Compound; System; Functional; Solute-to-nearest-W distance for the Mg solute [angstrom]; net atomic charge of the Mg solute (Bader) [e]; Magnesium solute atomic volume from Voronoi analysis [Å³]
Mg at the Σ5 (210)[001] symmetric tilt grain boundary in bcc W; most stable site, one solute atom per 0.90 nm²; r²SCAN; 2.89; 1.59; 19.6